Simulation summary

Calculations on SnY2Te4 (P1) (P1 configuration) with HSE yield a density of 5.421 g/cm³, a mean distance to the nearest neighbour of 3.034 Å, a lattice constant a of 8.366 Å, a lattice constant b of 8.605 Å and a lattice constant c of 8.864 Å. With r²SCAN, we obtain for AuRhTa (I4mm) a density of 16.29 g/cm³, a mean distance to the nearest neighbour of 2.710 Å, a lattice constant a of 3.367 Å, a lattice constant c of 8.649 Å and a mean distance from the Ta site to its 14 nearest neighbours of 2.957 Å. Calculations on Mg4CaBaP4 (Cmme) with HSE yield a density of 2.916 g/cm³, a mean distance to the nearest neighbour of 2.703 Å, a lattice constant a of 5.881 Å, a lattice constant b of 13.13 Å, a lattice constant c of 11.75 Å and a mean distance from the P site to its 4 nearest neighbours of 2.570 Å. Calculations on AlInNSb (Pmc2_1) with r²SCAN yield a density of 5.653 g/cm³, a mean distance to the nearest neighbour of 2.182 Å, a lattice constant a of 3.243 Å, a lattice constant b of 7.193 Å, a lattice constant c of 6.991 Å and a mean distance from the N site to its 4 nearest neighbours of 2.077 Å. With r²SCAN, we obtain for SiNiGe (Pnma) a density of 6.169 g/cm³, a mean distance to the nearest neighbour of 2.346 Å, a lattice constant a of 7.010 Å, a lattice constant b of 3.874 Å, a lattice constant c of 6.320 Å and a mean distance from the Ni site to its 9 nearest neighbours of 2.448 Å. Calculations on Ga2Os2LaC (P4/mmm) with r²SCAN yield a density of 11.49 g/cm³, a mean distance to the nearest neighbour of 2.347 Å, a lattice constant a of 4.139 Å, a lattice constant c of 5.659 Å and a mean distance from the Ga site to its 5 nearest neighbours of 2.582 Å. With rVV10, we obtain for Mn2NbTe6 (C2/m) a density of 6.719 g/cm³, a mean distance to the nearest neighbour of 2.676 Å, a lattice constant a of 15.07 Å, a lattice constant b of 3.771 Å, a lattice constant c of 8.949 Å and a β of the conventional cell of 109.7 °. With GGA-PBEsol, we obtain for Y5CN4 (I4/m) a density of 5.830 g/cm³, a mean distance to the nearest neighbour of 2.400 Å, a lattice constant a of 7.760 Å, a lattice constant c of 4.849 Å and a mean distance from the Y site to its 6 nearest neighbours of 2.444 Å.